Computed values

We ran r2SCAN on Cd4SSe2Te in P3m1, #156 ((0001)-plane biaxial strain: -0.75%) and found that its strain along the (0001) plane normal is 0.664 %.

When VWSSe3 in P3m1 (+3% biaxial strain in the (0001) plane) is calculated with PBE+D3(BJ), the strain along the (0001) plane normal is -1.067 %.

We ran PBE+D3(BJ) on NbMoSe3Te in P3m1 (-0.8% biaxial strain in the (0001) plane) and found that its strain along the (0001) plane normal is 0.354 %.

We ran rev-vdW-DF2 on TaMoS3Se in P3m1, #156 ((0001)-plane biaxial strain: -0.8%) and found that its strain along the (0001) plane normal is 0.228 %.